DFT results

O-vacancy defect near the interface of an amorphous SiO2 film on amorphous InGaZnO4 (model #2), d = 1.8 Å from interface 2 into a-SiO2, first shell 1 In / 1 Si | HISS (remark: one site in one model; a metastable level in HSE06; the same calculation in HSE06 missed its lab check) | trap energy ET − EV for the +1/0 transition, with respect to the a-InGaZnO4 valence band 2.89 eV